Relaxed structures from a DFT study of S on N's site next to Zr on Al's site in AlN (P63mc)

They can include metastable forms and reference structures, such as a clean host or a free molecule. Learned potentials proposed many of the starting structures, and made any amorphous part.

A periodic cell (Al149N149SZr, charge +1, net moment 1 μB), relaxed in r2SCAN:
300
Lattice="15.5355 0 0 -7.7677 13.4541 0 0 0 14.9367" pbc="T T T"
Al -0.005 1.79 0
Al 3.095 1.776 -0.001
Al 6.225 1.776 -0.001
Al 9.325 1.79 0
Al 12.428 1.792 -0.001
Al -1.56 4.482 0
Al 10.88 4.482 0
Al -4.656 9.871 0.001
Al -1.559 9.871 0.001
Al -3.108 12.556 0.001
Al 3.105 12.561 0
Al 6.215 12.561 0
N 4.66 4.247 1.809
N 2.841 7.303 1.778
N 6.478 7.302 1.778
N -0.005 1.791 1.902
N 3.086 1.752 1.898
N 6.234 1.752 1.898
N 9.325 1.791 1.902
N 12.428 1.791 1.899
N -1.558 4.481 1.902
N 1.557 4.487 1.904
N 7.763 4.487 1.904
N 10.877 4.481 1.902
Zr 4.658 6.375 1.946
N -3.108 7.18 1.895
N -0.064 7.181 1.896
N 9.383 7.181 1.896
N 4.66 9.844 1.898
N -4.653 9.873 1.9
N -1.563 9.873 1.9
N 1.521 9.909 1.897
N 7.799 9.909 1.897
N -6.211 12.557 1.896
N -3.108 12.552 1.9
N -0.005 12.557 1.896
N 3.108 12.556 1.902
N 6.212 12.556 1.902
Al 1.54 0.882 2.49
Al 4.66 0.887 2.484
Al 7.78 0.882 2.49
Al 10.879 0.896 2.49
Al 13.976 0.896 2.49
Al 3.092 3.53 2.49
Al 6.228 3.53 2.49
Al -0.007 3.581 2.49
Al 9.327 3.581 2.49
Al 12.428 3.579 2.49
Al -1.583 6.273 2.491
Al 1.46 6.282 2.488
Al 7.859 6.282 2.488
Al 10.903 6.273 2.491
Al -3.108 8.971 2.487
Al -0.016 8.977 2.484
Al 3.057 9.02 2.491
Al 6.262 9.019 2.49
Al 9.336 8.977 2.484
Al -4.66 11.662 2.487
Al -1.556 11.662 2.487
Al 1.543 11.683 2.49
Al 4.66 11.659 2.488
Al 7.777 11.682 2.49
N 1.536 0.882 4.39
N 4.66 0.891 4.394
N 7.784 0.882 4.39
N 10.878 0.897 4.389
N 13.977 0.897 4.389
N 3.077 3.532 4.399
N 6.243 3.532 4.399
N -0.003 3.586 4.393
N 9.323 3.586 4.393
N 12.428 3.581 4.39
N -1.577 6.27 4.391
N 1.486 6.283 4.397
S 4.66 6.277 4.38
N 7.833 6.283 4.397
N 10.897 6.27 4.391
N -3.108 8.968 4.39
N -0.009 8.973 4.394
N 3.066 9.023 4.396
N 6.254 9.022 4.396
N 9.329 8.973 4.394
N -4.662 11.662 4.39
N -1.554 11.662 4.39
N 1.547 11.682 4.391
N 4.66 11.657 4.39
N 7.773 11.682 4.391
Al 3.081 1.742 4.988
Al 6.239 1.742 4.988
Al -0.008 1.79 4.981
Al 9.328 1.79 4.981
Al 12.428 1.792 4.981
Al -1.561 4.478 4.981
Al 1.542 4.478 4.993
Al 7.778 4.478 4.994
Al 10.881 4.478 4.981
Al -3.108 7.178 4.987
Al -0.062 7.181 4.99
Al 9.382 7.18 4.99
Al -4.652 9.872 4.981
Al -1.564 9.872 4.981
Al 1.516 9.915 4.989
Al 4.66 9.872 4.991
Al 7.804 9.915 4.989
Al -3.108 12.55 4.981
Al -6.212 12.557 4.986
Al -0.003 12.557 4.986
Al 3.108 12.562 4.98
Al 6.212 12.562 4.98
Al 4.66 4.194 5.089
Al 2.854 7.322 5.088
Al 6.465 7.322 5.088
N -0.002 1.792 6.88
N 3.103 1.786 6.888
N 6.217 1.786 6.888
N 9.322 1.792 6.88
N 12.428 1.793 6.88
N 4.66 4.446 6.936
N -1.556 4.484 6.88
N 1.554 4.486 6.894
N 7.766 4.486 6.894
N 10.876 4.484 6.88
N -3.108 7.178 6.883
N -0.009 7.177 6.888
N 3.073 7.192 6.932
N 6.247 7.192 6.932
N 9.329 7.177 6.888
N -4.659 9.868 6.879
N -1.557 9.868 6.879
N 1.547 9.872 6.888
N 4.66 9.861 6.892
N 7.773 9.872 6.888
N -6.213 12.556 6.883
N -3.108 12.555 6.88
N -0.003 12.556 6.883
N 3.106 12.557 6.879
N 6.214 12.557 6.879
Al 1.546 0.892 7.476
Al 4.66 0.889 7.476
Al 7.774 0.892 7.476
Al 10.876 0.897 7.471
Al 13.979 0.897 7.471
Al -0.009 3.582 7.471
Al 3.087 3.569 7.51
Al 6.233 3.569 7.51
Al 9.329 3.582 7.471
Al 12.428 3.584 7.471
Al -1.563 6.275 7.476
Al 1.526 6.27 7.51
Al 4.66 6.277 7.468
Al 7.793 6.27 7.51
Al 10.883 6.275 7.476
Al -3.108 8.971 7.473
Al -0.01 8.974 7.476
Al 3.099 8.993 7.509
Al 6.221 8.993 7.509
Al 9.329 8.974 7.476
Al -4.66 11.66 7.473
Al -1.556 11.66 7.473
Al 1.551 11.669 7.476
Al 4.66 11.667 7.47
Al 7.769 11.669 7.476
N 1.55 0.896 9.371
N 4.66 0.895 9.371
N 7.77 0.896 9.371
N 10.875 0.897 9.368
N 13.98 0.897 9.368
N -0.006 3.584 9.367
N 3.102 3.584 9.396
N 6.217 3.584 9.396
N 9.326 3.584 9.367
N 12.428 3.586 9.369
N -1.558 6.276 9.37
N 1.547 6.277 9.397
N 4.66 6.279 9.373
N 7.773 6.277 9.397
N 10.877 6.276 9.37
N -3.108 8.97 9.37
N -0.005 8.972 9.369
N 3.104 8.973 9.396
N 6.216 8.973 9.396
N 9.325 8.972 9.369
N -4.661 11.661 9.37
N -1.555 11.661 9.37
N 1.553 11.664 9.37
N 4.66 11.665 9.366
N 7.767 11.664 9.37
Al -0.004 1.792 9.961
Al 3.105 1.782 9.965
Al 6.215 1.782 9.965
Al 9.324 1.792 9.961
Al 12.428 1.793 9.96
Al -1.558 4.482 9.96
Al 1.54 4.476 9.966
Al 4.66 4.486 9.973
Al 7.78 4.476 9.966
Al 10.877 4.482 9.96
Al -3.108 7.177 9.96
Al -0.014 7.181 9.962
Al 3.107 7.174 9.975
Al 6.213 7.174 9.975
Al 9.334 7.181 9.962
Al -4.658 9.869 9.962
Al -1.558 9.869 9.962
Al 1.541 9.874 9.962
Al 4.66 9.881 9.964
Al 7.779 9.874 9.962
Al -6.213 12.557 9.96
Al -3.108 12.555 9.962
Al -0.002 12.557 9.96
Al 3.106 12.56 9.96
Al 6.213 12.56 9.96
N -0.003 1.792 11.858
N 3.106 1.784 11.856
N 6.214 1.784 11.856
N 9.323 1.792 11.858
N 12.428 1.793 11.858
N -1.556 4.483 11.858
N 1.541 4.476 11.852
N 4.66 4.491 11.885
N 7.779 4.476 11.852
N 10.876 4.483 11.858
N -3.108 7.178 11.855
N -0.014 7.183 11.852
N 3.109 7.173 11.89
N 6.211 7.173 11.89
N 9.334 7.183 11.852
N -4.659 9.869 11.859
N -1.557 9.869 11.859
N 1.54 9.874 11.852
N 4.66 9.88 11.85
N 7.779 9.874 11.852
N -6.213 12.558 11.856
N -3.108 12.557 11.859
N -0.003 12.558 11.856
N 3.106 12.559 11.858
N 6.214 12.559 11.858
Al 1.549 0.894 12.447
Al 7.771 0.894 12.447
Al 10.875 0.897 12.449
Al 13.98 0.897 12.449
Al 3.089 3.575 12.428
Al 6.231 3.575 12.428
Al 12.428 3.585 12.449
Al -1.562 6.277 12.445
Al 1.525 6.268 12.419
Al 7.795 6.268 12.419
Al 10.882 6.277 12.445
Al -3.108 8.971 12.448
Al -0.007 8.973 12.448
Al 3.101 8.997 12.419
Al 6.219 8.997 12.419
Al 9.327 8.973 12.448
Al -4.66 11.662 12.448
Al -1.555 11.662 12.448
Al 1.55 11.668 12.446
Al 7.77 11.667 12.446
Al 4.66 0.893 12.45
Al -0.01 3.582 12.451
Al 9.33 3.582 12.451
Al 4.66 6.277 12.483
Al 4.66 11.67 12.451
N 1.545 0.893 14.343
N 4.66 0.898 14.35
N 7.775 0.893 14.343
N 10.876 0.897 14.348
N 13.979 0.897 14.348
N 3.075 3.566 14.316
N 6.245 3.566 14.316
N 12.428 3.584 14.347
N -1.567 6.273 14.341
N 1.502 6.263 14.304
N 7.817 6.263 14.304
N 10.887 6.273 14.341
N -3.108 8.97 14.347
N -0.004 8.971 14.348
N 3.094 9.019 14.306
N 6.226 9.019 14.307
N 9.324 8.971 14.348
N -4.661 11.662 14.347
N -1.555 11.662 14.347
N 1.55 11.673 14.342
N 7.77 11.673 14.342
N -0.009 3.583 14.351
N 9.329 3.583 14.351
N 4.66 11.666 14.35
N 4.66 6.283 14.459
Al 2.984 7.246 14.822
Al 6.335 7.246 14.823
Al 4.66 4.367 14.871
Al 1.542 4.48 14.927
Al 7.778 4.48 14.928
Al -3.108 7.177 14.934
Al -0.032 7.177 14.933
Al 9.351 7.177 14.933
Al 1.536 9.892 14.935
Al 4.66 9.873 14.924
Al 7.784 9.892 14.935
Al -6.213 12.56 14.935
Al -0.003 12.56 14.935

A periodic cell (Al149N149SZr, net moment 2 μB), relaxed in r2SCAN:
300
Lattice="15.5355 0 0 -7.7677 13.4541 0 0 0 14.9367" pbc="T T T"
Al -0.003 1.793 0.001
Al 3.095 1.781 0.002
Al 6.223 1.781 0.002
Al 9.322 1.793 0.001
Al 12.427 1.794 0
Al -1.557 4.484 0.001
Al 10.876 4.484 0.001
Al -3.108 7.175 0
Al -0.018 7.173 0.002
Al 9.337 7.173 0.002
Al -4.661 9.867 0.003
Al -1.556 9.867 0.003
Al 1.546 9.882 0.002
Al 7.773 9.882 0.002
Al -6.216 12.558 0
Al -3.108 12.556 0.003
Al -0.001 12.558 0
Al 3.105 12.56 0.001
Al 6.213 12.56 0.001
N 4.659 4.156 1.774
N 2.821 7.34 1.774
N 6.497 7.34 1.774
N 3.076 1.74 1.899
N 6.243 1.74 1.899
N -0.007 1.793 1.903
N 9.325 1.793 1.903
N 12.427 1.794 1.899
N -1.558 4.481 1.903
N 1.559 4.489 1.902
N 7.759 4.489 1.902
N 10.877 4.481 1.903
Zr 4.659 6.279 1.926
N -3.108 7.178 1.897
N -0.063 7.177 1.899
N 9.382 7.177 1.899
N -4.655 9.87 1.901
N -1.562 9.87 1.901
N 1.52 9.919 1.899
N 4.659 9.858 1.902
N 7.799 9.919 1.899
N -3.108 12.55 1.901
N -6.213 12.556 1.897
N -0.003 12.556 1.897
N 3.108 12.562 1.903
N 6.211 12.562 1.903
Al 1.536 0.879 2.491
Al 4.659 0.89 2.481
Al 7.782 0.879 2.491
Al 10.878 0.9 2.49
Al 13.976 0.9 2.49
Al 3.092 3.527 2.492
Al 6.227 3.527 2.492
Al -0.001 3.588 2.488
Al 9.32 3.588 2.488
Al 12.427 3.582 2.49
Al -1.579 6.274 2.491
Al 1.492 6.297 2.492
Al 7.826 6.297 2.492
Al 10.897 6.274 2.491
Al -3.108 8.969 2.486
Al -0.008 8.973 2.481
Al 3.06 9.012 2.492
Al 6.259 9.012 2.492
Al 9.326 8.973 2.481
Al -4.662 11.661 2.486
Al -1.554 11.661 2.486
Al 1.544 11.683 2.491
Al 4.659 11.66 2.488
Al 7.774 11.683 2.491
S 4.659 6.279 4.35
N 1.534 0.881 4.393
N 4.659 0.888 4.394
N 7.784 0.881 4.393
N 10.878 0.9 4.39
N 13.976 0.9 4.39
N 3.076 3.527 4.403
N 6.243 3.527 4.403
N -0.003 3.587 4.392
N 9.322 3.587 4.392
N 12.427 3.583 4.39
N -1.578 6.271 4.393
N 1.484 6.283 4.403
N 7.834 6.283 4.403
N 10.896 6.271 4.393
N -3.108 8.968 4.391
N -0.01 8.974 4.394
N 3.068 9.026 4.403
N 6.251 9.026 4.403
N 9.328 8.974 4.394
N -4.663 11.661 4.391
N -1.554 11.661 4.391
N 1.547 11.684 4.393
N 4.659 11.663 4.392
N 7.771 11.684 4.393
Al 3.082 1.743 4.987
Al 6.236 1.743 4.987
Al -0.008 1.792 4.979
Al 9.326 1.792 4.979
Al 12.427 1.794 4.981
Al -1.559 4.48 4.979
Al 1.547 4.482 4.988
Al 7.772 4.482 4.988
Al 10.878 4.48 4.979
Al -3.108 7.178 4.986
Al -0.057 7.181 4.987
Al 9.376 7.181 4.987
Al -4.655 9.871 4.979
Al -1.562 9.871 4.979
Al 1.52 9.912 4.987
Al 4.659 9.873 4.988
Al 7.799 9.912 4.987
Al -3.108 12.549 4.979
Al -6.214 12.556 4.986
Al -0.003 12.556 4.986
Al 3.107 12.564 4.979
Al 6.211 12.564 4.979
Al 4.659 4.217 5.077
Al 2.874 7.31 5.077
Al 6.445 7.31 5.077
N -0.003 1.792 6.88
N 3.102 1.782 6.887
N 6.216 1.782 6.887
N 9.321 1.792 6.88
N 12.427 1.794 6.881
N 4.659 4.443 6.932
N -1.557 4.485 6.88
N 1.552 4.485 6.892
N 7.766 4.485 6.892
N 10.876 4.485 6.88
N -3.108 7.179 6.884
N -0.013 7.178 6.887
N 3.07 7.196 6.932
N 6.249 7.196 6.932
N 9.332 7.178 6.887
N -4.658 9.869 6.879
N -1.558 9.869 6.879
N 1.544 9.875 6.887
N 4.659 9.866 6.892
N 7.775 9.875 6.887
N -6.213 12.556 6.884
N -3.108 12.553 6.879
N -0.004 12.556 6.884
N 3.105 12.559 6.88
N 6.214 12.559 6.88
Al 1.546 0.892 7.475
Al 4.659 0.888 7.474
Al 7.773 0.892 7.475
Al 10.875 0.898 7.471
Al 13.979 0.898 7.471
Al -0.008 3.584 7.469
Al 3.088 3.569 7.501
Al 6.231 3.569 7.501
Al 9.327 3.584 7.469
Al 12.427 3.586 7.471
Al -1.563 6.276 7.475
Al 1.527 6.273 7.501
Al 4.659 6.279 7.452
Al 7.792 6.273 7.501
Al 10.882 6.276 7.475
Al -3.108 8.971 7.472
Al -0.009 8.974 7.474
Al 3.098 8.994 7.501
Al 6.22 8.994 7.501
Al 9.328 8.974 7.474
Al -4.66 11.659 7.472
Al -1.557 11.659 7.472
Al 1.551 11.669 7.475
Al 4.659 11.668 7.469
Al 7.768 11.669 7.475
N 1.548 0.895 9.37
N 4.659 0.892 9.368
N 7.771 0.895 9.37
N 10.875 0.898 9.369
N 13.979 0.898 9.369
N -0.008 3.584 9.365
N 3.1 3.582 9.388
N 6.219 3.582 9.388
N 9.326 3.584 9.365
N 12.427 3.587 9.369
N -1.559 6.276 9.37
N 1.544 6.277 9.388
N 4.659 6.279 9.358
N 7.775 6.277 9.388
N 10.877 6.276 9.37
N -3.108 8.97 9.37
N -0.006 8.972 9.368
N 3.103 8.978 9.388
N 6.215 8.978 9.388
N 9.324 8.972 9.368
N -4.662 11.66 9.37
N -1.555 11.66 9.37
N 1.553 11.665 9.37
N 4.659 11.668 9.365
N 7.766 11.665 9.37
Al -0.004 1.793 9.961
Al 3.105 1.782 9.961
Al 6.214 1.782 9.961
Al 9.323 1.793 9.961
Al 12.427 1.794 9.961
Al -1.557 4.483 9.961
Al 1.54 4.478 9.96
Al 4.659 4.487 9.961
Al 7.778 4.478 9.96
Al 10.876 4.483 9.961
Al -3.108 7.177 9.961
Al -0.012 7.181 9.961
Al 3.107 7.175 9.961
Al 6.211 7.175 9.961
Al 9.331 7.181 9.961
Al -4.66 9.868 9.963
Al -1.557 9.868 9.963
Al 1.543 9.873 9.961
Al 4.659 9.88 9.96
Al 7.776 9.873 9.961
Al -6.215 12.557 9.961
Al -3.108 12.555 9.963
Al -0.002 12.557 9.961
Al 3.106 12.561 9.961
Al 6.212 12.561 9.961
N 3.105 1.781 11.85
N 6.213 1.781 11.85
N 1.54 4.478 11.843
N 7.779 4.478 11.843
N -0.013 7.182 11.85
N 9.332 7.182 11.85
N 1.541 9.873 11.85
N 4.659 9.881 11.843
N 7.778 9.873 11.85
N -0.003 1.793 11.858
N 9.322 1.793 11.858
N 12.427 1.794 11.859
N -1.557 4.484 11.858
N 4.659 4.486 11.865
N 10.875 4.484 11.858
N -3.108 7.177 11.856
N 3.107 7.175 11.865
N 6.211 7.175 11.865
N -4.66 9.868 11.86
N -1.557 9.868 11.86
N -6.214 12.556 11.856
N -3.108 12.555 11.86
N -0.003 12.556 11.856
N 3.106 12.559 11.858
N 6.213 12.559 11.858
Al 1.55 0.894 12.448
Al 7.769 0.894 12.448
Al 3.09 3.576 12.419
Al 6.229 3.576 12.419
Al -1.559 6.278 12.448
Al 1.534 6.271 12.419
Al 7.784 6.271 12.419
Al 10.877 6.278 12.448
Al 3.104 8.989 12.419
Al 6.215 8.989 12.419
Al 1.551 11.664 12.448
Al 7.768 11.664 12.448
Al 4.659 0.894 12.45
Al 10.874 0.897 12.45
Al 13.98 0.897 12.45
Al -0.006 3.585 12.452
Al 9.325 3.585 12.452
Al 12.427 3.587 12.45
Al 4.659 6.279 12.474
Al -3.108 8.97 12.45
Al -0.004 8.971 12.45
Al 9.323 8.971 12.45
Al -4.662 11.66 12.45
Al -1.555 11.66 12.45
Al 4.659 11.666 12.452
N 1.544 0.891 14.342
N 4.659 0.896 14.349
N 7.775 0.891 14.342
N 10.875 0.898 14.348
N 13.979 0.898 14.348
N 3.071 3.559 14.299
N 6.248 3.559 14.299
N 12.427 3.586 14.348
N -1.564 6.275 14.342
N 1.509 6.263 14.299
N 7.809 6.263 14.299
N 10.883 6.275 14.342
N -3.108 8.97 14.348
N -0.002 8.97 14.349
N 3.098 9.015 14.299
N 6.221 9.015 14.299
N 9.321 8.97 14.349
N -4.662 11.66 14.348
N -1.555 11.66 14.348
N 1.551 11.671 14.342
N 7.768 11.671 14.342
N -0.007 3.585 14.35
N 9.325 3.585 14.35
N 4.659 6.279 14.397
N 4.659 11.667 14.35
Al 4.659 4.372 14.855
Al 1.553 4.486 14.927
Al 7.765 4.486 14.927
Al 3.008 7.232 14.855
Al 6.311 7.232 14.855
Al 4.659 9.865 14.927

A periodic cell (Al149N149SZr, charge -1, net moment 1 μB), relaxed in r2SCAN:
300
Lattice="15.5355 0 0 -7.7677 13.4541 0 0 0 14.9367" pbc="T T T"
Al 0 1.794 0
Al 3.101 1.792 0.003
Al 6.221 1.794 0.011
Al 9.317 1.799 0
Al 12.426 1.795 0
Al -1.554 4.485 0.001
Al 10.869 4.485 0
Al -3.108 7.174 0.002
Al -0.006 7.171 0.004
Al 9.324 7.169 0.011
Al -4.663 9.865 0.005
Al -1.553 9.866 0.005
Al 1.554 9.873 0.004
Al 7.766 9.873 0.003
Al -6.216 12.558 0
Al -3.107 12.559 0.005
Al 0 12.559 0.002
Al 3.106 12.557 0.001
Al 6.214 12.557 0
N 4.628 4.092 1.753
N 2.846 7.326 1.801
N 6.537 7.399 1.753
N 3.065 1.725 1.9
N -0.009 1.792 1.903
N 6.247 1.753 1.908
N 9.329 1.791 1.903
N 12.427 1.795 1.9
N -1.56 4.48 1.903
N 1.551 4.484 1.905
N 7.778 4.479 1.89
N 10.881 4.479 1.903
Zr 4.748 6.228 1.889
N -3.108 7.177 1.899
N -0.058 7.175 1.901
N 9.373 7.167 1.908
N -4.656 9.868 1.903
N -1.559 9.869 1.903
N 1.525 9.916 1.901
N 4.66 9.869 1.905
N 7.806 9.936 1.9
N -6.213 12.556 1.897
N -3.106 12.552 1.903
N -0.002 12.557 1.899
N 3.108 12.564 1.903
N 6.211 12.566 1.903
Al 1.533 0.875 2.491
Al 4.663 0.902 2.479
Al 7.78 0.886 2.49
Al 10.877 0.9 2.489
Al 13.974 0.901 2.489
Al 3.08 3.515 2.49
Al -0.003 3.589 2.487
Al 6.214 3.576 2.504
Al 9.319 3.589 2.483
Al 12.427 3.584 2.489
Al -1.575 6.274 2.489
Al 1.511 6.298 2.492
Al 7.777 6.284 2.504
Al 10.89 6.273 2.49
Al -3.108 8.968 2.486
Al 0 8.969 2.481
Al 3.069 8.996 2.492
Al 6.263 9.029 2.49
Al 9.318 8.964 2.479
Al -4.662 11.661 2.485
Al -1.553 11.661 2.486
Al 1.546 11.68 2.489
Al 4.658 11.662 2.487
Al 7.776 11.689 2.491
S 4.661 6.278 4.307
N 1.532 0.88 4.395
N 4.658 0.886 4.394
N 7.786 0.879 4.395
N 10.878 0.9 4.391
N 13.975 0.9 4.391
N 3.072 3.525 4.406
N 6.245 3.52 4.419
N -0.006 3.585 4.393
N 9.323 3.586 4.392
N 12.427 3.583 4.391
N -1.577 6.271 4.392
N 1.483 6.28 4.407
N 7.841 6.286 4.419
N 10.899 6.271 4.395
N -3.107 8.968 4.391
N -0.009 8.974 4.394
N 3.071 9.029 4.407
N 6.251 9.031 4.406
N 9.33 8.977 4.394
N -4.663 11.661 4.39
N -1.553 11.66 4.391
N 1.548 11.684 4.392
N 4.66 11.667 4.393
N 7.772 11.687 4.395
Al 3.084 1.744 4.985
Al 6.236 1.743 4.985
Al -0.008 1.792 4.979
Al 9.325 1.794 4.977
Al 12.426 1.795 4.98
Al -1.559 4.481 4.978
Al 1.547 4.481 4.985
Al 7.768 4.484 4.985
Al 10.876 4.481 4.977
Al -3.107 7.177 4.984
Al -0.053 7.179 4.983
Al 9.376 7.182 4.985
Al -4.654 9.871 4.976
Al -1.56 9.87 4.977
Al 1.524 9.91 4.983
Al 4.66 9.873 4.985
Al 7.799 9.911 4.985
Al -3.108 12.549 4.976
Al -6.213 12.556 4.986
Al -0.001 12.556 4.984
Al 3.107 12.564 4.978
Al 6.211 12.564 4.979
Al 4.662 4.233 5.063
Al 2.888 7.302 5.066
Al 6.433 7.3 5.063
N -0.003 1.792 6.88
N 3.102 1.779 6.886
N 6.217 1.776 6.888
N 9.322 1.792 6.879
N 12.427 1.794 6.881
N 4.656 4.443 6.925
N -1.558 4.485 6.88
N 1.549 4.483 6.889
N 7.769 4.484 6.891
N 10.877 4.485 6.879
N -3.106 7.179 6.883
N -0.015 7.179 6.885
N 3.068 7.198 6.928
N 6.248 7.2 6.925
N 9.338 7.182 6.888
N -4.656 9.87 6.878
N -1.558 9.868 6.879
N 1.542 9.877 6.885
N 4.66 9.87 6.89
N 7.778 9.878 6.886
N -6.212 12.556 6.884
N -3.108 12.551 6.878
N -0.003 12.554 6.883
N 3.105 12.56 6.88
N 6.214 12.561 6.88
Al 4.659 6.279 7.436
Al 1.546 0.891 7.474
Al 4.659 0.886 7.471
Al 7.773 0.89 7.473
Al 10.875 0.898 7.47
Al 13.979 0.898 7.471
Al -0.008 3.584 7.468
Al 3.087 3.569 7.492
Al 6.229 3.568 7.488
Al 9.327 3.584 7.466
Al 12.427 3.587 7.47
Al -1.562 6.277 7.474
Al 1.527 6.273 7.493
Al 7.792 6.275 7.488
Al 10.883 6.277 7.473
Al -3.108 8.971 7.472
Al -0.008 8.974 7.472
Al 3.098 8.994 7.493
Al 6.221 8.996 7.492
Al 9.33 8.975 7.471
Al -4.659 11.659 7.472
Al -1.556 11.659 7.472
Al 1.551 11.668 7.474
Al 4.659 11.669 7.468
Al 7.769 11.669 7.474
N 4.659 6.279 9.342
N 1.547 0.894 9.369
N 4.659 0.89 9.364
N 7.773 0.893 9.367
N 10.875 0.898 9.369
N 13.979 0.898 9.369
N -0.009 3.584 9.363
N 3.097 3.58 9.378
N 6.22 3.579 9.375
N 9.329 3.583 9.361
N 12.428 3.587 9.369
N -1.558 6.276 9.37
N 1.541 6.276 9.378
N 7.778 6.278 9.375
N 10.88 6.276 9.367
N -3.108 8.97 9.371
N -0.005 8.972 9.368
N 3.103 8.982 9.377
N 6.216 8.982 9.378
N 9.326 8.974 9.364
N -4.661 11.66 9.371
N -1.555 11.66 9.371
N 1.553 11.665 9.37
N 4.659 11.67 9.363
N 7.767 11.667 9.369
Al 4.659 4.486 9.944
Al 7.777 4.479 9.949
Al 3.106 7.176 9.945
Al 6.212 7.176 9.944
Al -0.004 1.794 9.961
Al 3.105 1.783 9.957
Al 6.214 1.783 9.954
Al 9.322 1.793 9.961
Al 12.427 1.794 9.962
Al -1.557 4.483 9.962
Al 1.541 4.48 9.955
Al 10.875 4.484 9.961
Al -3.108 7.176 9.963
Al -0.009 7.179 9.961
Al 9.331 7.181 9.954
Al -4.66 9.868 9.964
Al -1.556 9.867 9.964
Al 1.546 9.872 9.961
Al 4.659 9.879 9.955
Al 7.776 9.873 9.957
Al -6.214 12.557 9.962
Al -3.108 12.555 9.964
Al -0.001 12.557 9.963
Al 3.107 12.56 9.962
Al 6.212 12.56 9.961
N 3.106 1.78 11.844
N 6.214 1.778 11.84
N 1.54 4.48 11.837
N 4.659 4.483 11.838
N 7.779 4.478 11.828
N -0.01 7.181 11.85
N 3.102 7.178 11.837
N 6.215 7.178 11.838
N 9.334 7.184 11.84
N 1.543 9.872 11.85
N 4.657 9.88 11.837
N 7.78 9.874 11.844
N -0.003 1.794 11.857
N 9.321 1.793 11.856
N 12.427 1.794 11.859
N -1.556 4.484 11.858
N 10.875 4.485 11.856
N -3.107 7.177 11.858
N -4.659 9.868 11.861
N -1.556 9.867 11.861
N -6.214 12.557 11.857
N -3.108 12.555 11.861
N -0.002 12.556 11.858
N 3.106 12.56 11.858
N 6.213 12.559 11.857
Al 1.553 0.896 12.449
Al 7.766 0.897 12.45
Al 3.094 3.58 12.414
Al 6.225 3.579 12.409
Al 1.545 6.274 12.424
Al 4.657 6.28 12.449
Al 7.781 6.273 12.409
Al 10.874 6.28 12.45
Al 3.107 8.978 12.424
Al 6.214 8.984 12.414
Al 7.768 11.661 12.449
Al 4.661 0.897 12.452
Al 10.873 0.898 12.452
Al 13.981 0.897 12.451
Al -0.002 3.588 12.454
Al 9.32 3.588 12.452
Al 12.426 3.589 12.452
Al -1.556 6.279 12.45
Al -3.108 8.969 12.453
Al -0.001 8.97 12.453
Al 9.321 8.968 12.452
Al -4.661 11.66 12.453
Al -1.554 11.66 12.453
Al 1.552 11.662 12.45
Al 4.66 11.661 12.454
N 1.546 0.892 14.342
N 7.772 0.891 14.344
N 10.874 0.898 14.349
N 13.979 0.898 14.348
N 3.074 3.56 14.285
N 6.248 3.552 14.278
N 9.321 3.588 14.345
N 12.427 3.587 14.349
N -1.561 6.276 14.344
N 1.52 6.266 14.303
N 4.648 6.286 14.327
N 7.816 6.267 14.278
N 10.882 6.277 14.344
N -3.107 8.97 14.35
N 3.1 9.005 14.303
N 6.221 9.012 14.285
N -1.554 11.66 14.35
N 1.552 11.667 14.344
N 7.768 11.669 14.342
N 4.661 0.896 14.35
N -0.003 3.587 14.351
N -0.001 8.97 14.35
N 9.322 8.969 14.35
N -4.661 11.66 14.35
N 4.66 11.663 14.351
Al 4.673 4.395 14.855
Al 1.568 4.489 14.929
Al 7.743 4.499 14.928
Al 3.045 7.211 14.888
Al 6.298 7.209 14.855
Al 4.664 9.851 14.929
